We ran hybrid DFT (HSE06) on the (110) surface plane of HfGe (Cmcm) (10.4-Å-thick slab) and found that its workfunction is 3.11 eV.

We ran DFT-PBEsol on the (010) surface of Y2NiGe (P21/m) (4.1 Å film) and found that its workfunction is 3.11 eV.

We ran hybrid DFT (HSE06) on a (001) film of CrPd4 (about 8 Å thick, with Ta for the outermost Cr) and found that its workfunction is 4.61 eV.

We ran DFT (r2SCAN) on the (010) surface of ZrTiMo2C4 (C2/m) (6.2 Å film) and found that its workfunction is 3.78 eV.

When the (10-10) surface of Hf2As (P-62m) (6.2 Å film) is calculated with DFT (r2SCAN), the workfunction is 3.78 eV.

When the (11-20) surface plane of Sc₂AuGa₃ (P3m1) (10.8-Å-thick slab) is calculated with r2SCAN+SOC, the workfunction is 4.33 eV.

When a two-dimensional crystal of MgMoF₆ (C2/m) (2-layer slab) is calculated with vdW-DF-C09, the workfunction is 6.12 eV.

When the (010) surface plane of Zr₂IrZn (P2₁/m) (8.6-Å-thick slab) is calculated with DFT-PBEsol, the workfunction is 4.01 eV.

When the (100) surface plane of VNi₃ (Pmmn) (8.1-Å-thick slab) is calculated with SOGGA, the workfunction is 4.99 eV.

When the (100) surface plane of SrMg₄ (I4/m) (10.8-Å-thick slab) is calculated with hybrid DFT (HSE06) (remark: doubtful: the cells may differ in a second way, such as a distortion that only some of them made, so their differences needn't come from the stated change), the workfunction is 2.81 eV.

We ran hybrid DFT (HSE06) on the (001) surface plane of VPt₅Ni₆ (Immm) (16.9-Å-thick slab) and found that its workfunction is 5.07 eV.

When the (110) surface plane of Fe₂PtPd (P4/mmm) (9.5-Å-thick slab) is calculated with hybrid DFT (HSE06) (remark: doubtful: the run may have ended in a false, metastable or unconverged electronic or spin state), the workfunction is 4.59 eV.

We ran DFT (LDA) on the (10-11) surface plane of Mo₆Ni₇ (R-3m) (4.0-Å-thick slab) and found that its workfunction is 4.23 eV.

We ran DFT-PBEsol on the (010) surface plane of PdGa₃Sn (P2₁/m) (5.8-Å-thick slab) and found that its workfunction is 4.43 eV.

When a (010) slab of La₃Au₂As₄ (ca. 8 Å thick, in the ordered crystal's own setting, outermost As sites occupied by Sb) is calculated with hybrid DFT (HSE06), the workfunction is 4.31 eV.

When the (001) surface of YPo (Fm-3m) (12.5 Å film) is calculated with hybrid DFT (HSE06), the workfunction is 3.25 eV.